According to rev-vdW-DF2//r2SCAN+rVV10, the removal of one surface atom as AlCl(g) on initially unpassivated aluminum (111) surface with chlorine adsorbed to an areal density of 14.5 atoms/nm² (0.83 nm² cell) (remark: not checked against measurements; a rebuilt layer, which a real surface needn't reach; an upper bound) has a lowest removal energy found among the sites, with any ligands supplied by the surface of 2.24 eV. According to rev-vdW-DF2//r2SCAN+rVV10, the removal of one surface atom as SiF4(g) on initially clean, siloxane-terminated α-quartz SiO<sub>2</sub>(0001) with 2.8 O/nm² replaced by F (2 F per O) (1.44 nm² cell) (remark: not checked against measurements; a rebuilt layer, which a real surface needn't reach; an upper bound) has a lowest removal energy found among the sites, with any ligands supplied by the surface of 1.31 eV. At the rev-vdW-DF2//r2SCAN+rVV10 level, the removal of one surface atom as AlCl3(g) on AlN(10-10), with one NH2 on each top Al and one H on each top N, after adsorbing 6.5 HCl per nm² (0.93 nm² cell) (remark: not checked against measurements; an upper bound) shows a lowest removal energy found among the sites, with any ligands supplied by the surface of 5.79 eV. According to HSE06//r2SCAN+rVV10, the removal of one surface atom as GaCl3(g) on Cl-substituted GaN(0001) (2.9 OH replaced per nm², top Ga initially 75% OH-capped and 25% H<sub>2</sub>O-capped) (1.05 nm² cell) (remark: not checked against measurements; an upper bound; the polar slab has an unscreened field; the starting surface has a lower form) has a lowest removal energy found among the sites, with any ligands supplied by the surface of 5.97 eV. According to RPBE//r2SCAN+rVV10, the removal of one surface atom as H2O(g) on initially bare amorphous InGaZnO4, after adsorbing 7.7 HCl per nm² (1.16 nm² cell) (remark: not checked against measurements; a rebuilt layer, which a real surface needn't reach; an upper bound; one patch of a glass that a learned potential made) has a lowest removal energy found among the sites, with any ligands supplied by the surface of 0.78 eV. According to rev-vdW-DF2//r2SCAN+rVV10, the removal of one surface atom as Cu(g) on initially unpassivated copper (100) surface with chlorine adsorbed to an areal density of 11.8 atoms/nm² (1.01 nm² cell) (remark: not checked against measurements; a rebuilt layer, which a real surface needn't reach; an upper bound) has a lowest removal energy found among the sites, with any ligands supplied by the surface of 4.40 eV. According to RPBE//r2SCAN+rVV10, the removal of one surface atom as SiCl3(g) on Si<sub>0.5</sub>Ge<sub>0.5</sub>(100)(2×1) with one H on each dimer atom and 3.3 HCl per nm² adsorbed onto it (1.23 nm² cell) (remark: not checked against measurements; a rebuilt layer, which a real surface needn't reach; an upper bound; one random arrangement of the alloy) has a lowest removal energy found among the sites, with any ligands supplied by the surface of 2.03 eV. At the rev-vdW-DF2//r2SCAN+rVV10 level, the removal of one surface atom as H2O(g) on structurally rearranged fluorine-bearing amorphous HfO<sub>2</sub> that has adsorbed 5.0 HF molecules per square nanometer (1.20 nm² cell) (remark: not checked against measurements; a rebuilt layer, which a real surface needn't reach; an upper bound; one patch of a glass that a learned potential made) shows a lowest removal energy found among the sites, with any ligands supplied by the surface of 0.87 eV. At the rev-vdW-DF2//r2SCAN+rVV10 level, the removal of one surface atom as SiCl4(g) on otherwise bare NiSi(010) slab (Pnma, with b the smallest lattice parameter) carrying 7.1 Cl adatoms per nm² (1.13 nm² cell) (remark: not checked against measurements; a rebuilt layer, which a real surface needn't reach; an upper bound; the starting surface has a lower form) shows a lowest removal energy found among the sites, with any ligands supplied by the surface of 2.59 eV. According to r2SCAN+rVV10, the removal of one surface atom as NiI2(g) on I-adsorbed NiAl(110) (θ = 13.0 I/nm², initially adsorbate-free surface) (0.92 nm² cell) (remark: not checked against measurements; a rebuilt layer, which a real surface needn't reach; an upper bound) has a lowest removal energy found among the sites, with any ligands supplied by the surface of 1.56 eV. At the RPBE//r2SCAN+rVV10 level, the removal of one surface atom as LaCl3(g) on hydroxylated (0001) face of hexagonal-phase La<sub>2</sub>O<sub>3</sub> in a rearranged configuration with OH, after exchanging 5.0 OH per square nanometer for chlorine (1.20 nm² cell) (remark: not checked against measurements; a rebuilt layer, which a real surface needn't reach; an upper bound) shows a lowest removal energy found among the sites, with any ligands supplied by the surface of 3.86 eV. According to r2SCAN+rVV10, the removal of one surface atom as W(g) on initially unpassivated tungsten (110) surface with oxygen adsorbed to an areal density of 4.7 atoms/nm² (0.85 nm² cell) (remark: not checked against measurements; an upper bound) has a lowest removal energy found among the sites, with any ligands supplied by the surface of 9.59 eV. At the HSE06//r2SCAN+rVV10 level, the removal of one surface atom as ZrCl4(g) on hydroxylated monoclinic ZrO<sub>2</sub>(-111), with 4.5 bridging OH per nm², after replacing 4.5 OH per nm² by Cl (1.33 nm² cell) (remark: not checked against measurements; an upper bound) shows a lowest removal energy found among the sites, with any ligands supplied by the surface of 7.00 eV. At the rev-vdW-DF2//r2SCAN+rVV10 level, the removal of one surface atom as Ni(g) on initially unpassivated nickel (111) surface with hydrogen adsorbed to an areal density of 6.4 atoms/nm² (0.62 nm² cell) (remark: not checked against measurements; an upper bound; its electronic state is in doubt) shows a lowest removal energy found among the sites, with any ligands supplied by the surface of 5.99 eV. At the HSE06//r2SCAN+rVV10 level, the removal of one surface atom as ZnCl2(g) on (10-10) surface of wurtzite ZnO with 6.0 HCl per nm² adsorbed on the bare surface (1.34 nm² cell) (remark: not checked against measurements; an upper bound) shows a lowest removal energy found among the sites, with any ligands supplied by the surface of 1.36 eV. At the rev-vdW-DF2//r2SCAN+rVV10 level, the removal of one surface atom as Ir(g) on initially bare Ir(100), after adsorbing 3.4 H per nm² (1.18 nm² cell) (remark: not checked against measurements; an upper bound) shows a lowest removal energy found among the sites, with any ligands supplied by the surface of 8.91 eV. At the RPBE//r2SCAN+rVV10 level, the removal of one surface atom as SiF4(g) on Si(110):H, one H on each top Si atom, after substituting F for 4.8 H per nm² (1.25 nm² cell) (remark: not checked against measurements; an upper bound) shows a lowest removal energy found among the sites, with any ligands supplied by the surface of 3.51 eV. According to rev-vdW-DF2//r2SCAN+rVV10, the removal of one surface atom as AlBr3(g) on Br-adsorbed RuAl(110) (θ = 4.0 Br/nm², initially adsorbate-free surface) (1.00 nm² cell) (remark: not checked against measurements; an upper bound; r2SCAN+rVV10's magnetism here may be an artefact) has a lowest removal energy found among the sites, with any ligands supplied by the surface of 5.42 eV. According to RPBE//r2SCAN+rVV10, the removal of one surface atom as Ru(g) on initially bare Ru(0001), after adsorbing 11.9 S per nm² (0.76 nm² cell) (remark: not checked against measurements; a rebuilt layer, which a real surface needn't reach; an upper bound) has a lowest removal energy found among the sites, with any ligands supplied by the surface of 6.48 eV. According to HSE06//r2SCAN+rVV10, the removal of one surface atom as SO(g) on monolayer MoS2, after adsorbing 2.9 O per nm² (1.40 nm² cell) (remark: not checked against measurements; an upper bound; this coverage is unstable against its neighbours, or a lower structure was missed) has a lowest removal energy found among the sites, with any ligands supplied by the surface of 3.38 eV. According to RPBE//r2SCAN+rVV10, the removal of one surface atom as AlF3(g) on hydroxyl-terminated alpha-Al<sub>2</sub>O<sub>3</sub> (0001) (15.3 bridging OH per nm²) at a HF coverage of 4.4 per nm² (1.37 nm² cell) (remark: not checked against measurements; a rebuilt layer, which a real surface needn't reach; an upper bound) has a lowest removal energy found among the sites, with any ligands supplied by the surface of 2.36 eV. According to RPBE//r2SCAN+rVV10, the removal of one surface atom as H2O(g) on bixbyite-type Y<sub>2</sub>O<sub>3</sub>(111) prehydroxylated with 3.1 OH/nm² in bridge sites, after uptake of 0.5 HF/nm² (1.94 nm² cell) (remark: not checked against measurements; an upper bound) has a lowest removal energy found among the sites, with any ligands supplied by the surface of 1.62 eV. According to r2SCAN+rVV10, the removal of one surface atom as SiF4(g) on (0001)-oriented β-phase Si<sub>3</sub>N<sub>4</sub> with surface densities of 6.0 F/nm² and 6.0 NH/nm², onto which 2.7 HF/nm² have then adsorbed (1.50 nm² cell) (remark: not checked against measurements; a rebuilt layer, which a real surface needn't reach; an upper bound) has a lowest removal energy found among the sites, with any ligands supplied by the surface of 0.13 eV. According to r2SCAN+rVV10, the removal of one surface atom as PBr3(g) on pristine InP(110) after adsorption of 2.0 HBr/nm² (1.47 nm² cell) (remark: not checked against measurements; an upper bound) has a lowest removal energy found among the sites, with any ligands supplied by the surface of 6.18 eV. According to r2SCAN+rVV10, the removal of one surface atom as TiF4(g) on initially bare TiN(100), after adsorbing 11.2 F per nm² (0.71 nm² cell) (remark: not checked against measurements; an upper bound; the slab may be too thin) has a lowest removal energy found among the sites, with any ligands supplied by the surface of 3.26 eV. At the r2SCAN+rVV10 level, the removal of one surface atom as GaCl(g) on Cl-adsorbed GaAs(110) (θ = 4.4 Cl/nm², initially adsorbate-free surface) (1.35 nm² cell) (remark: not checked against measurements; a rebuilt layer, which a real surface needn't reach; an upper bound) shows a lowest removal energy found among the sites, with any ligands supplied by the surface of 3.52 eV. At the RPBE//r2SCAN+rVV10 level, the removal of one surface atom as SiH4(g) on initially bare CoSi2(111), ending in a Si-Co-Si trilayer, after adsorbing 8.2 H per nm² (1.10 nm² cell) (remark: not checked against measurements; an upper bound) shows a lowest removal energy found among the sites, with any ligands supplied by the surface of 2.18 eV. According to RPBE//r2SCAN+rVV10, the removal of one surface atom as TiCl4(g) on rearranged form of bare C54-TiSi2(001), after adsorbing 11.5 Cl per nm² (1.57 nm² cell) (remark: not checked against measurements; a rebuilt layer, which a real surface needn't reach; an upper bound) has a lowest removal energy found among the sites, with any ligands supplied by the surface of -0.62 eV. According to rev-vdW-DF2//r2SCAN+rVV10, the removal of one surface atom as H2O(g) on rearranged, otherwise clean β-Ga<sub>2</sub>O<sub>3</sub>(010) slab with HF adsorbed at an areal density of 15.3 nm⁻² (1.37 nm² cell) (remark: not checked against measurements; a rebuilt layer, which a real surface needn't reach; an upper bound) has a lowest removal energy found among the sites, with any ligands supplied by the surface of 0.83 eV. At the HSE06//r2SCAN+rVV10 level, the removal of one surface atom as NiCl2(g) on NiO(100), starting from the clean surface, with 2.9 O per nm² each exchanged for 2 Cl (1.38 nm² cell) (remark: not checked against measurements; a rebuilt layer, which a real surface needn't reach; an upper bound) shows a lowest removal energy found among the sites, with any ligands supplied by the surface of 1.55 eV. At the RPBE//r2SCAN+rVV10 level, the removal of one surface atom as H2O(g) on HBr-adsorbed bixbyite In<sub>2</sub>O<sub>3</sub>(111) (10.1 HBr/nm², initially bare) (1.78 nm² cell) (remark: not checked against measurements; a rebuilt layer, which a real surface needn't reach; an upper bound) shows a lowest removal energy found among the sites, with any ligands supplied by the surface of 0.64 eV. According to r2SCAN+rVV10, the removal of one surface atom as GeCl2(g) on HCl/Ge(100) at a coverage of 4.7 HCl per nm², starting from the clean p(2×2) buckled-dimer surface (1.28 nm² cell) (remark: not checked against measurements; a rebuilt layer, which a real surface needn't reach; an upper bound) has a lowest removal energy found among the sites, with any ligands supplied by the surface of 2.49 eV.